DFT results

Formula & Space group & Case & Method & Remark & Result & expt. \\
\hline
Fr₂RhF₅ & P4/mmm & -3% equibiaxial strain in (001), other strain components zero & r²SCAN+D3(BJ) & - & largest spin moment on one atom 0.000 μB; energy relative to the unstrained cell 6.516 meV/atom; mean in-plane stress, positive in tension -1.628 GPa & - \\
MnAlF₅ & Immm & under biaxial strain of +2.4% in the (100) plane & mTASK & - & largest spin moment on one atom 4.765 μB & unstrained MnAlF5 (phase not stated): ordered moment = 4.05 μB (for Mn, 1.2 K) \\
CuSiO₃ & Pmma & - & PBEsol+SOC & not the ground state & largest spin moment on one atom 0.634 μB; largest orbital moment on one atom, in size 0.065 μB & - \\
AgMnInS3 & P1 & +1% biaxial strain in the (001) plane & HSE06 & - & largest spin moment on one atom 4.447 μB; energy relative to the unstrained cell 1.255 meV/atom; mean in-plane stress, positive in tension 0.840 GPa & - \\
PbMnBr₂I₂ & C2/m & in the unit cell of PbCdBr₂I₂ & r²SCAN+D3(BJ) & - & largest spin moment on one atom 4.611 μB & - \\
Cs2KRuH6 & Fm-3m & - & r2SCAN & doubtful: the result may have an error that comes from the set-up or the analysis & largest spin moment on one atom 0.640 μB & - \\
VZnBr₄ & C2/m & in the unit cell of VCdBr₄ & LDA & - & largest spin moment on one atom 2.565 μB & - \\
Cu₂CoGeSe₄ & I4̄2m & - & SCAN+rVV10 & - & largest spin moment on one atom 2.180 μB & - \\
MnSiO₃ & Pmma & in the unit cell of CuSiO₃ & LDA & - & largest spin moment on one atom 3.919 μB & - \\
NiGa₂S₄ & C2/m & uniaxially strained by -1.5% along [010] & LDA & - & largest spin moment on one atom 0.961 μB & - \\
fluorite-type CrO2 & Fm-3m & - & GAM & - & largest spin moment on one atom 2.698 μB & - \\
Sc₃VO₄Br₄ & Fmm2 & at 3 GPa & vdW-DF & - & largest spin moment on one atom 1.864 μB & - \\